Computed values

[r²SCAN+rVV10] MFM capacitor at V = 0 (film: Pca21 Hf0.5Zr0.5O2 (111), both electrodes: Ru (0001)), 6 cation planes thick, ordered alloy, hcp Ru strained to fit the film, abrupt single-domain model, polarization counted from cubic fluorite, with Si in place of all the outermost cations at its top interface, polarized toward the top interface (remark: not checked against measurements; the film became distorted at an interface): electric field across the film thickness (negative when opposing the polarisation) = 3.2 MV/cm
[B2GP-PLYP-D3(BJ)//ωB97X-D3(BJ)] electron-impact ion-pair formation from gas-phase Ni(CO)(PH3) producing Ni(PH3)⁻ and CO⁺ (remark: not checked against measurements; the double hybrid and the other functionals disagree): thermodynamic threshold energy at 0 K = 17.33 eV
[ωB97M-V//ωB97X-D3(BJ)] gaseous AlH2(SH), name: dihydrido(sulfanyl)aluminium: Al 3p character of the excess-electron orbital in the relaxed anion = 62 %, Al 3s character of the excess-electron orbital in the relaxed anion = 16 %, S 3p character of the excess-electron orbital in the relaxed anion = 9 %, H 1s character of the excess-electron orbital in the relaxed anion = 7 %, excess-electron orbital weight outside the occupied free-atom shells (relaxed anion) = 6 %, RMS orbital radius of the additional electron in the relaxed negative ion = 2.2 Å
[r²SCAN+rVV10] β-Si3N4(0001) surface terminated with 6.0 NH2 and 6.0 NH per nm², band of the bend of NH bonded to two Si (the higher in wavenumber of 2 such; one mode per cell) at the reacting site before the step N-H* + Hf(NMe2)4 → N-Hf(NMe2)3* + HNMe2, 1.5 nm² cell (remark: such values missed their lab check in r2SCAN+rVV10): harmonic wavenumber = 1224 cm^-1, harmonic frequency ω of the deuterated analog (D for H) = 1053 cm^-1
[r²SCAN+rVV10] P42/nmc tetragonal Hf0.5Zr0.5O2, Mg on 3.12% of cation sites, compensating O vacancies on 1.56% of O sites, clamped to the polar phase's (001) plane at -3% biaxial strain, in its own lowest orientation, one quasi-random Zr16Hf15MgO63 cell (remark: this method missed its lab check): relative energy with respect to the ferroelectric Pca2_1 film = 4.0 meV per formula unit
[rev-vdW-DF2] Mo(CH2CHCH2)Cp adsorbed on Mo(321): nearest-neighbour distance from adsorbate Mo to surface Mo = 2.58 Å, shortest C–Mo bond length between adsorbate and surface = 2.23 Å, shortest H–Mo bond length between adsorbate and surface = 2.10 Å, maximum Mo–C bond distance in the adsorbate = 2.52 Å, largest C-C bond length inside the adsorbate = 1.54 Å, C–H bond distance in the adsorbate = 1.14 Å
[r²SCAN+rVV10] SiO2 on (001) silicon (model 2), Si dangling bond (backed by three Si, a centre of the Pb family) near the interface, 1.2 Å into the Si from interface 2, total charge 0, reaction: Si-H + H′2 → Si-H′ + HH′ (remark: one path at one site in one model; the reactants have a lower arrangement; the same calculation in HSE06 missed its lab check): E(initial) w.r.t. isolated passivated site (q = 0) + gas-phase H2 = 0.34 eV
[RPBE-D3//r²SCAN+rVV10] CH2(ads) on surface-fluorinated monoclinic-phase HfO2(-111) with 18.3 F per 100 Å², coverage 0.76 per nm², intact (remark: not checked against measurements; the surface is metastable, as it has a lower form; a bond of the surface opens): Ead (negative values indicate attraction to the surface) = -1.84 eV
[optB88-vdW//rev-vdW-DF2] AlH2I adsorbed on Al/Ir-terminated IrAl(110) (remark: the same calculation in rev-vdW-DF2 missed its lab check on binding energies; a bond is so stretched that an adsorbate may be little more than its pieces): Gibbs free energy change on adsorption (harmonic) at 200 °C and 10 Pa = -2.17 eV, Gibbs free energy change on adsorption (harmonic) at 300 °C and 10 Pa = -1.91 eV, Gibbs free energy change on adsorption (harmonic) at 400 °C and 10 Pa = -1.66 eV
[r²SCAN] Ni substituting for Al at the coincidence interface of NiAl(110) with bcc Ta(110), one antisite atom per 0.70 nm², matched at 2:3 surface cells, rotated by 0°, Ta strained by 0.1% and 0.1% (remark: this method missed its lab check; an idealized interface, with no sites tried inside the Ta; the conductor would break within itself first): Rice–Wang change in ideal work of separation per antisite atom, antisite on the Ta fracture surface (negative if embrittling) = 1.54 eV, change in the work of separation per area (antisite atom on the Ta fracture surface) = 0.35 J/m²
[r²SCAN+rVV10//rev-vdW-DF2] CH2N(a) → HCN(a) + H(a) on the Cu(111) facet (remark: the same calculation in rev-vdW-DF2 missed its lab check): ETS − EIS, with the adsorbed reactant as initial state = 1.21 eV
[optB86b-vdW on r²SCAN geometries] TiTaN2 in I41/amd, Al migration by the vacancy mechanism, an ordered alloy, on N's site, paired with a vacancy of N (remark: the same calculation in r2SCAN missed its lab check): Q at fixed vacancy concentration = 1.03 eV
[HSE06 ΔSCF on r²SCAN+rVV10 geometries] amorphous SiO2 with 4.1 OH per nm², Cl atom (in Cl2HSi; bonded to Si; one of 2 alike) of the adsorbed product of the step O-H* + SiHCl3 → O-SiHCl2* + HCl, coverage 0.69 per nm² (remark: not checked against measurements; one small patch, and a learned potential made the glass; the surface is metastable, as it has a lower form; the product may have lower forms): Cl 2p3/2 core-level shift (CLS) from the line of Cl bound to Si in gas-phase SiHCl3 = -0.45 eV
[harmonic transition-state theory on RPBE//rev-vdW-DF2] the reaction SiBrI3* → SiI3* + Br* on Si-terminated tetragonal MoSi2(112): log10 of the reverse reaction rate per site in s⁻¹ at unit coverages and 300 °C = -2.1, log10 of the reaction probability per gas-surface collision at 300 °C = -8.3
[TASK] CsCl-type LiPb (remark: not checked against measurements; the lattice has imaginary phonons at 295 K in one or more functionals): resistivity–mean free path product, constant-λ approximation = 8.25 ×10⁻¹⁶ Ω m²
[rev-vdW-DF2//r²SCAN+rVV10] (100) silicon with a 2×1 dimer reconstruction and every dimer atom singly F-terminated, etch step (*Si)2(*SiF)SiF + ClF(g) → (*Si)(*SiF)SiF2 + *SiCl (ClF breaking the Si-Si back bond), 1.18 nm² cell (remark: r2SCAN+rVV10 missed its lab check on barriers; a lower path may exist): activation barrier relative to the adsorbed reactants = 0.24 eV, E(TS) − E(separated reactants) = -0.02 eV, ΔE‡_rev = 3.71 eV, overall barrier height (largest energy of any state relative to any preceding state) = 0.24 eV
[rev-vdW-DF2//r²SCAN+rVV10] bare (10-10) surface of wurtzite ZnO, reaction ZnCl2* + TMEDA(g) → ZnCl2(TMEDA)* (TMEDA = tetramethylethylenediamine) at a top Zn atom (originally bonded to 3 O), 1.34 nm² cell (remark: not checked against measurements; a state may be metastable): reaction energy of the ligand's uptake = -1.70 eV
[r²SCAN] tantalum monocarbide in Fm-3m, bound F–vacancy pair, with the vacancy on the C site,, F next to 6 Ta and 12 C, including the vacancy's formation, F taken from HF with release of H2, removed C referred to the pure element (remark: not checked against measurements): solution energy without ZPE correction = 1.14 eV, heat of solution with zero-point correction = 1.05 eV
[harmonic transition-state theory on optB88-vdW//rev-vdW-DF2] CH3CH2CH2CH2(a) → CH3CH2CHCH2(a) + H(a) on the Rh(211) facet (remark: the same calculation in rev-vdW-DF2 missed its lab check on barriers): decadic logarithm of the forward rate coefficient in s⁻¹ at 200 °C = 12.1, decadic logarithm of the forward rate coefficient in s⁻¹ at 300 °C = 12.2, decadic logarithm of the forward rate coefficient in s⁻¹ at 400 °C = 12.3, log10 of the reverse reaction rate per site in s⁻¹ at unit coverages and 300 °C = 7.7
[DD-RSH-CAM] GaAl7N8 (gallium aluminum nitride) in Cm, substitutional phosphorus impurity at the aluminum site (P_Al), an ordered alloy, on the 4b site with 4 N neighbours at a mean 1.89 Å: trap level Et − Ev (2+/0) = 4.55 eV, trap depth Ec − Et (2+/0) = 1.44 eV, trap level Et − Ev (0/2−) = 5.27 eV, trap depth Ec − Et (0/2−) = 0.72 eV
[scalar-relativistic r²SCAN] neutral He atom interacting with a neutral Lu atom in vacuum, lowest electronic state found, positive if the Lu end is positive: dipole moment μ at an interatomic distance of 0.1 Å = -0.12 D, dipole moment μ at an interatomic distance of 0.125 Å = -0.09 D, dipole moment μ at an interatomic distance of 0.15 Å = -0.08 D, dipole moment μ at an interatomic distance of 0.2 Å = -0.08 D, dipole moment μ at an interatomic distance of 0.25 Å = -0.02 D, dipole moment μ at an interatomic distance of 0.3 Å = 0.12 D
[a mean-field microkinetic model on r²SCAN+rVV10//rev-vdW-DF2 (worse than guessing on published processes)] Ir-on-Ir(111) thermal ALD with an Ir(EtCp)(1,5-cyclooctadiene) half-cycle followed by the H2 half-cycle, doses: 10 Pa for 2 s then 100 Pa for 10 s, with 5 s purges, cod: 1,5-cyclooctadiene (remark: this model missed its lab check; the model has no sink for the precursor's carbon, so any that stays limits growth; no sign that the precursor is stable): maximum ALD window temperature in a 50–400 °C scan = 400 °C
[transition-state theory on r²SCAN+rVV10] a-WO3 with 4.1 OH/nm² (W native oxide model), HfCl4 adsorbed on a full inhibitor layer of (dimethylamino)trimethylsilane (bound by SiMe3(NMe2) + H* → SiC3H9* + C2H7N; 2.7 per nm²), less one molecule per cell,, 1.46 nm² cell, gas at 10 Pa (remark: not checked against measurements; one patch of a glass that a learned potential made; with estimated vibrations): base-10 logarithm of the equilibrium fractional coverage of the intact adsorbate at 250 °C, without reactions = -3.0
[r²SCAN] amorphous InGaZnO4 cooled from the melt at 3 K/ps, Zn atom (bonded to 5 O; 3.81 Å from the defect) at an O vacancy holding one H (charge +1; as H on metal; the missing O was bonded to 2 Ga and 1 Zn; nearest metals Ga at 1.7 Å, Zn at 1.8 Å, Ga at 2.1 Å, Zn at 3.6 Å and In at 3.6 Å) (remark: not checked against measurements; a learned potential made the glass; includes a lasting rearrangement of the glass; without the cell's charged background, about 0.2 eV higher per unit of positive charge; with the core hole its sign may differ): initial-state Zn 1s binding energy relative to the average for zinc in the defect-free film = 0.12 eV, change in the atom's initial-state Zn 1s binding energy on introducing the defect = 0.08 eV
[PBE0-D3(BJ)] gaseous ZrMe2 (remark: a ground state's spin is unsure): molecular dipole moment = 0.64 D, highest occupied molecular orbital eigenvalue, ε_HOMO = -4.67 eV, theoretical frontier orbital energy gap = 3.19 eV, ZPE = 173.1 kJ mol⁻¹, standard molar entropy at 298 K = 328 J/(mol K), harmonic wavenumber of the strongest infrared band = 514 cm^-1
[rev-vdW-DF2] adsorbed Ti(NH3)F on N/Ti-terminated TiN(100): adsorbate net charge from Bader charge analysis = 0.34 e, change in work function due to adsorption of one adsorbate per 1.07 nm² = -0.63 eV, top harmonic vibrational frequency of the adsorbed species = 3364 cm^-1
[transition-state theory on r²SCAN+rVV10] a-TiO2 (4.1 OH/nm²), tricarbonyl(trimethylenemethane)ruthenium adsorbed on a full inhibitor layer of butylphosphonic acid (bound by BuPO3H2 + OH* → PC4H10O3* + H2O; 3.4 per nm²), 1.46 nm² cell (remark: not checked against measurements; one patch of a glass that a learned potential made; with estimated vibrations): kB T² d ln k_des/dT for molecular desorption at 250 °C = 0.62 eV, log10 of the frequency factor for molecular desorption in s⁻¹ at 250 °C = 17.6, log10 of the molecular desorption rate constant in s⁻¹ at 150 °C = 10.2, log10 of the molecular desorption rate constant in s⁻¹ at 250 °C = 11.6, log10 of the molecular desorption rate constant in s⁻¹ at 350 °C = 12.6
[r²SCAN on HSE06 geometries] c-indium sesquioxide, vacancy–tin complex (V_In–Sn_In), charge -1, spin 1/2, on the In site with 6 O at a mean 2.18 Å and the In site with 6 O at a mean 2.19 Å, about C1 symmetry, nucleus: In with 6 O at 2.08 to 2.28 Å, 2.28 Å from the atom with the most spin (remark: this charge is never the stable one): indium-115 quadrupole coupling constant eQV_zz/h = -105 MHz, ∫(ρ↑ − ρ↓) dV over the atom's Voronoi cell = -0.006 electrons
[rev-vdW-DF2] Co(CH3CH(CH2)NC(CH3)NCH(CH3)CH3) adsorbed on Co(0001): adsorbate net charge from Bader charge analysis = -0.50 e, change in work function due to adsorption of one adsorbate per 1.33 nm² = -1.37 eV, top harmonic vibrational frequency of the adsorbed species = 3048 cm^-1
[PBEsol] Rh2 cluster adsorbed on graphene, unreacted with the surface (remark: the same calculation in r2SCAN+rVV10 missed its lab check): energy of the heaped or upright form less the flat-lying form = 0.85 eV
[transition-state theory on optB88-vdW//r²SCAN+rVV10] hydroxylated monoclinic ZrO2(-111), with 4.5 bridging OH per nm², acetylacetone (enol) adsorbed, 1.33 nm² cell (remark: not checked against measurements): kB T² d ln k_des/dT for molecular desorption at 250 °C = 1.12 eV, log10 of the molecular desorption rate constant in s⁻¹ at 150 °C = 5.1, log10 of the molecular desorption rate constant in s⁻¹ at 250 °C = 7.7, log10 of the molecular desorption rate constant in s⁻¹ at 350 °C = 9.4, log10 of the molecular desorption rate constant in s⁻¹ at 450 °C = 10.6
[r²SCAN + a Boltzmann size-effect model] Ti3B4 (titanium boride) in Immm, (011) top surface, current along [100], single crystal with fully diffuse surfaces (remark: not checked against measurements; its bulk resistivity comes from a calculation that missed its lab check): 295 K resistivity of a square nanowire, 5 nm × 5 nm cross-section = 19.5 uOhm cm, 295 K resistivity of a square nanowire, 10 nm × 10 nm cross-section = 14.0 uOhm cm, 295 K resistivity of a square nanowire, 20 nm × 20 nm cross-section = 11.1 uOhm cm